BiN2F3 (No. 11) was studied in hybrid DFT (HSE06), where its calculated smallest valence-to-conduction band separation at the same k-point equals 6.39 eV, its calculated band-gap energy (incl. SOC) equals 5.59 eV and its calculated lowest direct energy gap with spin–orbit effects equals 5.67 eV. Within hybrid DFT (HSE06), niobium dioxide (NbO2) (No. 61) is found to have a calculated smallest valence-to-conduction band separation at the same k-point of 0.33 eV. Within GW (G₀W₀@r2SCAN), Ca3Al2O6 (I4/mmm) is found to have a calculated smallest valence-to-conduction band separation at the same k-point of 5.50 eV, a renormalisation factor Z at the valence-band maximum of 0.79 and a renormalisation factor Z at the conduction-band minimum of 0.84. Within r2SCAN+U, LiCr2TaO6 (R3) is found to have a calculated smallest valence-to-conduction band separation at the same k-point of 3.04 eV and a calculated band-gap energy (incl. SOC) of 2.98 eV. La3YTe6 (Pnnm) was studied in hybrid DFT (HSE06), where its calculated smallest valence-to-conduction band separation at the same k-point equals 0.49 eV, its calculated band-gap energy (incl. SOC) equals 0.29 eV and its calculated lowest direct energy gap with spin–orbit effects equals 0.29 eV. Within hybrid DFT (HSE06), WNiLaNaO6 (No. 11) is found to have a calculated smallest valence-to-conduction band separation at the same k-point of 4.51 eV and a calculated band-gap energy (incl. SOC) of 4.40 eV. Within hybrid DFT (HSE06), ScPmK2Se4 (No. 10) (remark: 4f levels left out) is found to have a calculated smallest valence-to-conduction band separation at the same k-point of 2.39 eV. Within r2SCAN+rVV10, SnFr2At2Cl2 (No. 139) is found to have a calculated smallest valence-to-conduction band separation at the same k-point of 1.68 eV, a calculated band-gap energy (incl. SOC) of 1.35 eV and a calculated lowest direct energy gap with spin–orbit effects of 1.35 eV. Within r2SCAN+rVV10, BiAuK2 (No. 63) is found to have a calculated smallest valence-to-conduction band separation at the same k-point of 1.31 eV and a calculated band-gap energy (incl. SOC) of 1.08 eV. C4H6N6O6 (No. 2) was studied in hybrid DFT (HSE06), where its calculated smallest valence-to-conduction band separation at the same k-point equals 3.11 eV and its calculated band-gap energy (incl. SOC) equals 3.11 eV. Within hybrid DFT (HSE06), Ag2RbPSe2S2 (No. 5) is found to have a calculated smallest valence-to-conduction band separation at the same k-point of 2.01 eV and a calculated band-gap energy (incl. SOC) of 1.83 eV. Within hybrid DFT (HSE06), potassium tetrafluoroargentate(III) (KAgF4) (No. 140) is found to have a calculated smallest valence-to-conduction band separation at the same k-point of 3.98 eV and a calculated band-gap energy (incl. SOC) of 3.84 eV. RuCuAgO4 (No. 74) was studied in hybrid DFT (HSE06), where its calculated smallest valence-to-conduction band separation at the same k-point equals 0.64 eV. YCe2Rb3Te6 (No. 12) was studied in r2SCAN+rVV10, where its calculated smallest valence-to-conduction band separation at the same k-point equals 1.06 eV and its calculated band-gap energy (incl. SOC) equals 1.00 eV. Within hybrid DFT (HSE06), K2BiInBr6 (R3) is found to have a calculated smallest valence-to-conduction band separation at the same k-point of 2.21 eV, a calculated band-gap energy (incl. SOC) of 1.15 eV and a calculated lowest direct energy gap with spin–orbit effects of 1.15 eV. When SbS24I3 (R3m) is measured, the band gap is 2.52 eV. SbS24I3 (R3m) was studied in hybrid DFT (HSE06), where its calculated smallest valence-to-conduction band separation at the same k-point equals 3.21 eV, its calculated band-gap energy (incl. SOC) equals 3.11 eV and its calculated lowest direct energy gap with spin–orbit effects equals 3.13 eV. C15H11NO2 (No. 2) was studied in hybrid DFT (HSE06), where its calculated smallest valence-to-conduction band separation at the same k-point equals 3.51 eV and its calculated band-gap energy (incl. SOC) equals 3.51 eV. Within hybrid DFT (HSE06), C17H17BrN2 (P-1) is found to have a calculated smallest valence-to-conduction band separation at the same k-point of 4.32 eV and a calculated band-gap energy (incl. SOC) of 4.24 eV. C17H9ClO3 (No. 2) was studied in hybrid DFT (HSE06), where its calculated smallest valence-to-conduction band separation at the same k-point equals 3.43 eV and its calculated band-gap energy (incl. SOC) equals 3.34 eV. MgAlO5P (No. 14) was studied in GW (G₀W₀@r2SCAN), where its calculated smallest valence-to-conduction band separation at the same k-point equals 8.92 eV, its renormalisation factor Z at the valence-band maximum equals 0.82 and its renormalisation factor Z at the conduction-band minimum equals 0.88. Within r2SCAN+rVV10, ordered CsBr0.25Cl0.75 (No. 65) is found to have a calculated smallest valence-to-conduction band separation at the same k-point of 5.14 eV. C14H8CuN4S2 (No. 15) was studied in hybrid DFT (HSE06), where its calculated smallest valence-to-conduction band separation at the same k-point equals 3.01 eV. (NH4)2Mg(SO4)2·6H2O (No. 14) was studied in hybrid DFT (HSE06), where its calculated smallest valence-to-conduction band separation at the same k-point equals 7.29 eV and its calculated band-gap energy (incl. SOC) equals 7.28 eV. Ag3SiF7 (No. 8) was studied in hybrid DFT (HSE06), where its calculated smallest valence-to-conduction band separation at the same k-point equals 3.38 eV and its calculated band-gap energy (incl. SOC) equals 2.98 eV.